With BEEF-vdW, we obtain for TiCu3 [Pmmn, orthorhombic] a volume of 13.3 Å³ per atom. With DD-r2SCANH, we obtain for BiYbO4 [I41/amd, tetragonal] (cell parameters taken from YbVO4) (remark: 4f levels left out) a calculated band gap of 3.10 eV.